Formula  Symmetry  Case  Method  Remark  Result  lab value
LiMnP  Pnma  -  DFT (r2SCAN)  -  maximum local moment m_max 3.92 μ_B; volume magnetization μ_0M 0.00 T; ferromagnetic stabilization energy relative to the lowest competing magnetic order -364 meV per magnetic atom  -
Ga₃Te₂  C2/m, no. 12  -  r2SCAN+rVV10  -  average volume per atom 28.8 Å³ per atom  -
FeNi2  Cmcm  -  DFT (r2SCAN)  -  average volume per atom 11.0 Å³ per atom  -
VSc₄Cs₇S₁₂  P3m1, no. 156  (0001) surface  DFT (r2SCAN)  -  surface energy γ 0.18 J/m²  -
MoSe₄  Cccm, no. 66  -  r2SCAN+rVV10  -  average volume per atom 23.4 Å³ per atom  -
Ni₂TcB₂  Pnnm, no. 58  -  DFT (r2SCAN)  -  crystal density 8.51 g/cc; E_hull (compound itself excluded from the hull) 56 meV/atom; E_coh per atom 5.87 eV/atom; electronic DOS g(E_F) 0.69 per eV per atom  -
VY₂O₅  P2₁2₁2₁, no. 19  -  r2SCAN+U  -  compression modulus 157 GPa  -
Zn2SnO3(CO3)  P1  -  r2SCAN+rVV10  -  crystal density 5.64 g/cc; E_hull (compound itself excluded from the hull) 69 meV/atom; E_coh per atom 4.83 eV/atom  -
Cu₄GeO₄  Immm, no. 71  -  DFT (r2SCAN)  -  average volume per atom 11.4 Å³ per atom  -
Y2ZrBi2Se  P63/mmc  (10-11) surface  DFT (r2SCAN)  -  E_vac − E_F 4.01 eV  -
GeIr2O6  P-31m  -  DFT (r2SCAN)  -  crystal density 8.46 g/cc; E_hull (compound itself excluded from the hull) 280 meV/atom; E_coh per atom 4.87 eV/atom; electronic DOS g(E_F) 0.44 per eV per atom  -
Fe4SiAs3  P63/mmc  (10-10) surface  DFT (r2SCAN)  -  E_vac − E_F 4.76 eV  -
perovskite MgGeO₃  Pnma, no. 62  -  DFT (r2SCAN)  -  E_form -2.25 eV/atom  MgGeO3 (phase not stated): formation enthalpy -1208.3 kJ/mol, or -2.5046 eV/atom (298 K)
La₂NI₃  P-1, no. 2  -  vdW-DF-cx  -  average volume per atom 33.6 Å³ per atom  -
Cs2Se2O7  P21  -  DFT (r2SCAN)  -  shear modulus 7 GPa; Young's modulus (Y) 19 GPa  -
Sn₃Sc₂Ba  P-1, no. 2  -  DFT (r2SCAN)  the magnetic order is undecided  maximum local moment m_max 0.11 μ_B; volume magnetization μ_0M 0.01 T; unsigned degree of spin polarisation at E_F 55 %; ferromagnetic stabilization energy relative to the lowest competing magnetic order 4 meV per magnetic atom  -